Simulation summary

With HSE06 on r2SCAN geometries, we obtain for an In atom (bonded to 5 O at 2.04 to 2.17 Å) in amorphous phase of In-Ga-Zn-O with 5:1:6 cation stoichiometry (defect-free, melt-quenched sample 6) (remark: such values missed their lab check, which had only other elements; a learned potential made the glass) a quadrupole coupling C_Q of ¹¹⁵In of 46 MHz.
With ωB97X-D3(BJ), we obtain for the WH2(CH3)4···BH2CH3 product complex formed by gas-phase ligand exchange between WH(CH3)5 and BH3 (total electron spin 0) an entropy at 298 K and 1 bar relative to the separated reactants of -156.7 J/(mol K), a W-B distance (additional bond between the two reactants) of 2.20 Å, a W-B Mayer bond order (additional bond between the two reactants) of 0.67, a W-H distance (shorter additional bond between the two reactants) of 2.00 Å, a W-H Mayer bond order (shorter additional bond between the two reactants) of 0.29 and a W-H distance (longer additional bond between the two reactants) of 2.04 Å.
Calculations on the gas-phase formation of Ta(OH)4Br and HBr from Ta(OH)3Br2 and H2O by protonolysis with ωB97M-V//ωB97X-D3(BJ) (remark: this method missed its lab check on activation energies) yield a transition-state enthalpy at 298 K (relative to the separated reactants, singlet path, step 2 of 2) of -19.6 kJ/mol.
Calculations on an adsorbed magnesium cluster of 2 atoms on clean RuO2(110) (lowest total energy among the structures sampled, no cluster-surface reaction) with PBEsol (remark: the same calculation in r2SCAN+rVV10 missed its lab check; the slab's magnetism may be an artefact) yield a binding energy per atom against isolated adatoms (positive if bound) of 0.13 eV, an energy to detach one atom as an isolated adatom of 0.26 eV, an energy per atom relative to the bulk metal of -1.43 eV and a binding energy per atom against free atoms (positive if bound) of 3.14 eV.
Calculations on a capacitor at V = 0 (film: wurtzite Al0.67Sc0.33N (0001), both electrodes: TiN (111) with Ti termination) (8 cation planes thick, ordered alloy with zigzag chains of the rarer cation, rock-salt TiN strained to fit the film, abrupt single-domain model, with Hf in place of all the outermost cations at its top interface, at the top electrode) with TASK on r2SCAN+rVV10 geometries (remark: the same calculation in r2SCAN+rVV10 missed its lab check; the electrode is strained by up to 5.6%; includes any change in the interface's bonding) yield a change in the electron barrier on polarization switching (pointing away from the electrode minus toward it) of -0.09 eV.
Calculations on Be on Si's site next to interstitial O in 4H-SiC (P63mc) (4H polytype, charge -1, spin 1/2, on the quasi-cubic site of Si, about Cs symmetry, nucleus: C with 4 Si at 1.85 to 1.90 Å, 2.82 Å from the atom with the most spin, mean of 2 alike) with HSE06 yield a principal ¹³C hyperfine value (smallest in size) of 9.01 MHz, a principal ¹³C hyperfine value (middle in size) of 9.23 MHz, a principal ¹³C hyperfine value (largest in size) of 16.5 MHz and a core-polarization part of the isotropic ¹³C hyperfine coupling of -2.06 MHz.
Calculations on an O atom (bonded to 1 In and 3 Zn at 1.96 to 2.20 Å) in In-Zn-O in the amorphous phase (In:Zn at. ratio 1:2) (defect-free, melt-quenched sample 4) with HSE06 on r2SCAN geometries (remark: such values missed their lab check; a learned potential made the glass) yield a quadrupole coupling C_Q of ¹⁷O of -2.46 MHz.
With r2SCAN+rVV10//rev-vdW-DF2, we obtain for the reaction Ti(CH3)Cp2* → Ti(CH3)(Cp)* + (Cp)* on Si/Ti-terminated C54-TiSi2(131) (axes a < b < c) (remark: the same calculation in rev-vdW-DF2 missed its lab check; an adsorbate's ring lies on the surface, and has nearly left its metal) an activation barrier from the adsorbed reactant of 0.14 eV.